crystal  symmetry  system  functional  remark  result
Cs2Au2Br3Cl3  Fmm2  -  PET-OMAD-S (machine-learned potential)  -  bulk modulus 14 GPa
BiInH6  P4/mmm  neutral Bi vacancy, 32-atom cell  DFT (LDA)  -  density of states within about 0.4 eV of the Fermi level 0.099 states/eV per atom
ordered Sn$_{0.5}$Ge$_{0.25}$Si$_{0.25}$  R3m, No. 160  (11-20)-oriented surface, H-capped slab of thickness 6.4 Å  DFT-PBEsol  -  surface energy relative to the bulk and H2 molecules 0.360 J/m²
ordered Mg$_{0.25}$Zn$_{0.75}$O  P3m1, No. 156  (0001) biaxial strain, ε$_∥$ = -2%  DFT-PBEsol  -  lattice constant a 3.186 Å; lattice constant c 10.57 Å
zirconium mononitride (ZrN)  P6$_3$/mmc, No. 194  (10-10)-oriented surface, thickness t = 8.3 Å  DFT-r2SCAN  -  surface energy 2.19 J/m2
ordered WS$_{1.5}$Te$_{0.5}$  Pmn2$_1$, No. 31  2D sheet, 2-layer slab  HSE06@PBE  -  calculated band gap 1.20 eV
Ge$_3$C  P-6m2, No. 187  neutral V$_{\mathrm{C}}$, simulation box of 32 atoms  DFT-PBEsol  -  density of states within about 0.4 eV of the Fermi level 0.197 states/eV per atom
LaIrSi$_3$  I4mm, No. 107  (100)-oriented surface, thickness t = 4.3 Å  DFT-r2SCAN  doubtful: it includes the strain energy of another functional's geometry  surface energy 1.40 J/m2
InGaS2  P-3m1  -  PBEsol+D3  -  mean electron effective mass 0.17 m_e
Hf2S  P63/mmc  (10-10) surface, 11.7 Å film  PET-OMAD-S (machine-learned potential)  -  surface energy 1.97 J/m2
HfZrTi$_2$O$_8$  C222, No. 21  -  DFT-PBE  -  volume 13.0 Å³/atom
wurtzite MgO  P63mc  (10-10) surface, 8.6 Å film  DFT-PBEsol  -  mean distance to the nearest neighbour 1.921 Å; distance between the film's outermost nuclei 6.536 Å; shortest distance between two atoms 1.887 Å